PBEsol on rescaled r²SCAN geometries predicts that the substitutional-interstitial Mo-H pair (Mo on the Ru site) in Ru in P6<sub>3</sub>/mmc (96-site cell, d<sub>pair</sub> = 3.31 Å, 3 host neighbors in common, CN(H–Ru) = 6) (remark: not checked against measurements) has a pair binding energy (positive when binding is favorable) of 0.021 eV.

PBEsol ΔSCF on r²SCAN+rVV10 geometries gives a Si atom (in H5O3Si2; bonded to 3 H and Si) of the adsorbed product of the step O-SiH2(SiH3)* + O3 → O-SiH(SiH3)(OOOH)* (earlier: Si3H8 binds at O-H and loses SiH3 as SiH4) on low-cristobalite SiO<sub>2</sub> (101) facet terminated by single silanols at 4.9/nm² (adsorbate coverage of 0.61 per nm²) (remark: not checked against measurements; the product may have lower forms) a BE(Si 2p3/2) − BE(Si 2p3/2, Si bonded to 3 H and Si in Si<sub>3</sub>H<sub>8</sub> gas) of -0.50 eV.

PBEsol ΔSCF on r²SCAN+rVV10 geometries gives an F atom (bonded to C, and to Ti of the surface) of intact adsorbed CH3F on bare TiSi<sub>2</sub> (001) substrate (C54 phase) (adsorbate coverage of 0.64 per nm²) (remark: its lab check passed, but had no case like this; the thin slab distorts; the surface is metastable, as it has a lower form) a F 1s BE (vs. E<sub>F</sub>, one-point calibration to experiment) of 687.65 eV.

r2SCAN gives the Si–vacancy complex (Si<sub>In</sub>–V<sub>In</sub>) in CuAu-I ordered InGaAs<sub>2</sub> in P-4m2 (In and Ga in alternate (001) planes (the real alloy is mostly random), charge -2, Cs symmetry, local vibrational mode: the 3rd highest of 3) a mode kinetic energy fraction on the defect Si of 0.81, a kinetic energy distribution (KED) fraction for the more strongly contributing of 2 As atoms located 2.44 Å from the defect Si of 0.07, a KE(As)/KE(mode) for As at 2.44 Å from defect Si (lower ratio of 2 such atoms) of 0.07 and a polar angle θ of the displacement relative to c (defect Si) of 90 deg.

LDA predicts that polar orthorhombic (Pca21) Hf<sub>0.5</sub>Zr<sub>0.5</sub>O<sub>2</sub> (epitaxially strained to the (101) plane of the polar phase at +1% biaxial strain, in its own lowest-energy orientation, single Hf<sub>16</sub>Zr<sub>16</sub>O<sub>64</sub> SQS) (remark: not checked against measurements) has a calculated bandgap energy of 4.0 eV.

r²SCAN+rVV10 predicts that orthorhombic (oIII, Pca2_1) Hf<sub>0.5</sub>Zr<sub>0.5</sub>O<sub>2</sub> with 1.56% of its oxygen sites left vacant without charge compensation ((111) epitaxial film, biaxial strain of -2%, alloy modelled by one Hf<sub>16</sub>Zr<sub>16</sub>O<sub>63</sub> SQS, spatially uniform switching via a tetragonal structure) has an average anion displacement during polarization switching, measured against the cations of 0.622 Å and a path-averaged Z* per anion of -1.97 e.

r²SCAN on HSE06 geometries predicts that the Sn–H complex (Sn<sub>Ge</sub>–H<sub>i</sub>) in zinc-blende SiGe (an ordered alloy, charge 0, spin 1/2, about C3v symmetry, nucleus: Sn with 4 Si at 2.55 to 2.85 Å, part of the defect and with the most spin) (remark: this charge is never the stable one; sensitive to the k-mesh; rough, as it's sensitive to the k-mesh; the isotropic part lacks core polarization) has an isotropic ¹¹⁹Sn hyperfine coupling constant A<sub>iso</sub> of -1198 MHz and a ¹¹⁹Sn dipolar hyperfine coupling T (A∥ = a<sub>iso</sub> + 2T) of -210 MHz.

PBEsol predicts that the band of the Hf-N stretch of N bonded to two C and Hf (mixed with the motion of the slab's own bonds; the lower in wavenumber of 2 such; one mode per cell) at the reacting site after the step N-H* + Hf(NEtMe)4 → N-Hf(NEtMe)3* + HNEtMe on NH<sub>2</sub>/H-terminated Si(100)-(2×1) (one of each per dimer, all NH<sub>2</sub> on the same side of the dimer row) (A<sub>cell</sub> = 1.2 nm²) (remark: the product may have lower forms; less sure, as it couples to atoms that were held) has a harmonic wavenumber of 300 1/cm.

DD-RSH-CAM predicts that Bi replacing Mg (Bi<sub>Mg</sub>) in MgZn<sub>7</sub>Se<sub>8</sub> in F-43m (ordered alloy) has a shortest Bi–Se bond length, q = +1 of 2.75 Å, a displacement of Bi from the lattice site in charge state +1 of 0.06 Å, a shortest Bi–Se bond length, q = 0 of 2.74 Å and a displacement of Bi from the lattice site in charge state 0 of 0.78 Å.

rev-vdW-DF2 gives Pt(cyclo[C(CH2)CHCHCHCH])(CH3)3 adsorbed on Pt(111) (remark: this method missed its lab check; an adsorbate's ring lies on the surface, and has nearly left its metal) an E<sub>form</sub> (ref. Pt(s), CH<sub>4</sub>(g), H<sub>2</sub>(g)) of 7.42 eV.

r²SCAN+rVV10 gives the reaction SiH2Cl2(g) + H* → SiH2Cl* + HCl(g) (exchange with a surface group; the molecule's Si atom gives one of its own H atoms to the leaving group, and takes the surface's) at a surface Si atom on hydrogen-covered (11-20) surface of 4H-SiC (lateral cell size 1.07 nm²) (remark: not checked against measurements) a reactant adsorption energy (negative if bound) of -0.31 eV, a reaction energy from separated reactants to separated products of 0.94 eV, a net energy change for adsorption plus surface reaction, starting from separated reactants and excluding product desorption of 0.67 eV and an E<sub>des</sub> of the gas-phase product of 0.27 eV.

HSE06 predicts that Ga vacancy near the pseudomorphic Al<sub>0.25</sub>Ga<sub>0.75</sub>N/GaN(0001) interface (distance 1.6 Å into the Al<sub>0.25</sub>Ga<sub>0.75</sub>N from interface 1, Ga-face GaN(0001) against Al<sub>0.25</sub>Ga<sub>0.75</sub>N, site coordinated by 4 N) (remark: one site in one model; a metastable level; a broken-symmetry spin state; this method missed its lab check) has a (+1/0) charge transition level above the VBM of GaN of 0.68 eV, a thermodynamic transition level (+1/0), energy below the conduction band edge of GaN of 2.53 eV, a (+1/0) charge transition level above the VBM of Al<sub>0.25</sub>Ga<sub>0.75</sub>N of 0.88 eV and a thermodynamic transition level (+1/0), energy below the conduction band edge of Al<sub>0.25</sub>Ga<sub>0.75</sub>N of 2.83 eV.

HISS predicts that a near-interface arsenic vacancy in the HfO<sub>2</sub>/Ga-terminated GaAs(001) stack (depth 4.7 Å into GaAs from interface 1 (top cation-terminated GaAs(001)/HfO<sub>2</sub> interface), bonded to 4 Ga) (remark: one site in one model; shallow levels aren't counted; the defect moves or rebonds away from this site) has a q(E<sub>F</sub> = E<sub>VBM</sub>), GaAs of 3 e and a q(E<sub>F</sub> = E<sub>CBM</sub>), GaAs of -3 e.

HSE06 on r²SCAN geometries predicts that an O atom (bonded to 4 Zn; 3.08 Å from the defect) at an O vacancy (charge 0; the missing O was bonded to 2 Ga and 1 Zn; nearest metals Ga at 1.5 Å, Ga at 1.7 Å, Zn at 2.0 Å, Zn at 3.5 Å and Ga at 3.6 Å) in amorphous oxide with a metal composition of In:Ga:Zn = 1:1:2 (remark: such values missed their lab check; a learned potential made the glass) has a ¹⁷O C_Q of 2.07 MHz.

HSE06 band edges on the r²SCAN+rVV10 line-up gives a shorted capacitor of tetragonal (P4mm) BaTiO3 (001) on SrO-ended SrRuO3(001) and under Pd(001) (17 cation planes thick, ending in TiO2, cubic perovskite SrRuO3 and fcc Pd strained to fit the film, abrupt single-domain model, polarized away from the top interface, reached by spontaneous reversal from the opposite polarity) (remark: this method missed its lab check; sensitive to spin; a band edge is near the Fermi level in r2SCAN+rVV10, so carriers may spill into the film) an n-type SBH (polarization away from the interface) of 0.89 eV, an E<sub>C</sub> − E<sub>F</sub> at the interface that the polarisation points towards of 0.60 eV, a Schottky barrier for holes Φ<sub>Bp</sub> (P away from the contact) of 2.44 eV and a hole Schottky barrier height with polarization pointing toward the interface of 2.73 eV.

ωB97X-D3(BJ) predicts that the gas-phase abstraction MoO2(acac)2 + OH → MoO2(CH3C(O)CHC(CH2)O)(acac) + H2O (acac: acetylacetonate) has an activation entropy at 298 K and 1 bar relative to the separated reactants on the doublet surface of -150.8 J/(mol K) and a zero-point energy of the doublet transition state relative to the separated reactants of -3.7 kJ mol⁻¹.